At the r2SCAN+rVV10 level, Ra2SbI (R-3m) shows a calculated density of 5.91 g/cm3, an energy relative to the most stable decomposition products of -19 meV per atom and a cohesive energy per atom of 3.45 eV atom⁻¹.

According to r2SCAN+rVV10, ZnSn2Cl6 (R3) has a calculated density of 3.63 g/cm3, an energy relative to the most stable decomposition products of 33 meV per atom and a cohesive energy per atom of 3.09 eV atom⁻¹.